Calculated properties

We ran r²SCAN ΔSCF on r²SCAN+rVV10 geometries on a C atom (in C8H20HfO4; bonded to 2 H, O and C; C-O 1.41 Å, C-C 1.52 Å; one of 3 alike) of reacted Hf(OEt)4 (split into C6H15HfO3 (on O) and C2H5O (on Si)) on amorphous SiO2 surface with OH at an areal density of 4.1 nm⁻² (θ = 0.34 nm⁻²) (remark: not checked against measurements; one small patch, and a learned potential made the glass; the surface is metastable, as it has a lower form; other products may be lower) and found that its core-level C 1s binding-energy shift (relative to C bonded to 2 H, O and C in gaseous Hf(OEt)4) is -0.44 eV, its initial-state part of the C 1s shift (relative to C bonded to 2 H, O and C in gaseous Hf(OEt)4) is 0.12 eV and its final-state (screening) part of the C 1s shift (relative to C bonded to 2 H, O and C in gaseous Hf(OEt)4) is -0.56 eV.